Calculated properties

When Mg4Pd3In8 (P-4m2) is calculated with r²SCAN, the mean Bader atomic volume of magnesium is 7.2 Å^3, the mean Bader atomic volume of palladium is 25.6 Å^3 and the mean Bader atomic volume of indium is 27.3 Å^3.

We ran r²SCAN on La4O4Te3 (Amm2) and found that its average QTAIM charge of La is 2.02 e, its average QTAIM charge of O is -1.37 e and its average QTAIM charge of Te is -0.86 e.

When Ba3Cu11 (Immm) is calculated with r²SCAN, the reflectivity at 450 nm is 50 %, the reflectivity at 550 nm is 56 %, the reflectivity at 633 nm is 58 % and the reflectivity at 650 nm is 59 %.

We ran r²SCAN on MnCoB2 (Pmc21) and found that its principal component of the electric field gradient at the manganese site is -1.26 ×10²¹ V/m², its EFG asymmetry parameter η at the Mn site is 0.77, its abs(CQ) for Mn is 10.0 MHz, its frequency of the uppermost Mn NQR line is 2.75 MHz, its principal component of the electric field gradient at the cobalt site is -1.90 ×10²¹ V/m² and its EFG asymmetry parameter η at the Co site is 0.65.

When Zr2Ir5Ga (Pbam) is calculated with r²SCAN, the principal component of the electric field gradient at the zirconium site is -1.81 ×10²¹ V/m², the EFG asymmetry parameter η at the Zr site is 0.68, the abs(CQ) for Zr is 7.71 MHz, the frequency of the uppermost Zr NQR line is 2.15 MHz, the principal component of the electric field gradient at the gallium site is -4.24 ×10²¹ V/m² and the EFG asymmetry parameter η at the Ga site is 0.47.

We ran r²SCAN+rVV10 shifted to the HSE06 gap on Rb2KPaSe4 (P2/m) and found that its long-wavelength refractive index is 2.17, its electronic contribution to the dielectric constant is 4.69, its refractive index at a wavelength of 589 nm is 2.33, its static electronic birefringence is 0.221, its Δn at 589 nm is 0.294 and its direct optical absorption onset E_onset at 1 μm⁻¹ is 2.62 eV.

When Y4Ag3Zn (P4/mmm) is calculated with r²SCAN, the shear elastic modulus is 32.5 GPa, the Young's modulus E is 84.6 GPa, the transverse contraction ratio is 0.30, the crystal density is 6.57 g/cc, the incompressibility K is 70.5 GPa and the universal anisotropy factor AU is 0.14.

When LaRuGa5 (P4/mmm) is calculated with r²SCAN, the lightness in the CIE L*a*b* color space is 77, the redness (a*) is 0.00, the CIELAB b* is -2 and the C*ab is 2.

When LaInIrO6 (P-31c) is calculated with r²SCAN, the In 5p orbital occupancy per atom is 0.6, the occupied In 5p band centre relative to the VBM is -3.72 eV, the Ir 5d orbital occupancy per atom is 6.0, the occupied Ir 5d band centre relative to the VBM is -4.90 eV, the O 2p orbital occupancy per atom is 4.8 and the occupied O 2p band centre relative to the VBM is -2.75 eV.

When SrPd6Pt6 (Immm) is calculated with r²SCAN, the (ρλ)_max (worst transport axis) is 13.2 ×10⁻¹⁶ Ω m².

When LiAuC2 (P-6m2) is calculated with r²SCAN, the theoretical bandgap is 1.53 eV.

We ran r²SCAN on Ta6Co16Ge7 (Fm-3m) and found that its tantalum 5d density of states at the Fermi energy per eV per tantalum atom is 0.54, its cobalt 3d density of states at the Fermi energy per eV per cobalt atom is 0.62, its germanium 4s density of states at the Fermi energy per eV per germanium atom is 0.014 and its germanium 4p density of states at the Fermi energy per eV per germanium atom is 0.17.

We ran r²SCAN on Ni8As2P (C2/m) and found that its bulk elastic modulus is 193 GPa.

When AgBr5 (P2_1/m) is calculated with r²SCAN+rVV10, the average volume per atom is 34.2 Å3/atom.

We ran r²SCAN on Yb2HfH8 (Imm2) and found that its electron effective mass along c is 0.91 m_e, its effective mass of electrons along the crystallographic a axis is 1.4 m_e and its effective electron mass in the b direction is 2.5 m_e.

When Na2Pd3In (R-3m) is calculated with r²SCAN, the reflectivity at 450 nm is 57 %, the reflectivity at 550 nm is 56 %, the reflectivity at 633 nm is 59 % and the reflectivity at 650 nm is 59 %.